{"formula": "Fe3InGe2", "sg": "P6/mmm", "xc": "r2SCAN meta-GGA", "mean interband ε2 from 800 to 2500 nm": 33}
{"formula": "CuPt4Pd3", "sg": "C2/m", "xc": "r2SCAN meta-GGA", "mean interband ε2 from 800 to 2500 nm": 71}
{"formula": "Al2GaNi3", "sg": "P4/mmm", "xc": "r2SCAN meta-GGA", "mean interband ε2 from 800 to 2500 nm": 3.6}
{"formula": "Sn3P4", "sg": "R-3m", "xc": "r²SCAN+rVV10", "mean interband ε2 from 800 to 2500 nm": 17}
{"formula": "Zr2TaRu3", "sg": "Cmmm", "xc": "r2SCAN meta-GGA", "mean interband ε2 from 800 to 2500 nm": 31}
{"formula": "Pd3Au2Zn2", "sg": "R-3m", "xc": "r2SCAN meta-GGA", "mean interband ε2 from 800 to 2500 nm": 30}
{"formula": "PdRh5Ta6", "sg": "Immm", "xc": "r2SCAN meta-GGA", "mean interband ε2 from 800 to 2500 nm": 27}
{"formula": "PtIrRhHf", "sg": "Pmmm", "xc": "r2SCAN meta-GGA", "mean interband ε2 from 800 to 2500 nm": 28}
{"formula": "RhIr2Ga4", "sg": "I4/mmm", "xc": "r2SCAN meta-GGA", "mean interband ε2 from 800 to 2500 nm": 40}
{"formula": "LaCuP2", "sg": "Fmm2", "xc": "r2SCAN meta-GGA", "mean interband ε2 from 800 to 2500 nm": 8.7}
{"formula": "Al2ZnAu4Sc", "sg": "R-3m", "xc": "r2SCAN meta-GGA", "mean interband ε2 from 800 to 2500 nm": 47}
{"formula": "V2Hf2GeSi", "sg": "P4mm", "xc": "r2SCAN meta-GGA", "mean interband ε2 from 800 to 2500 nm": 33}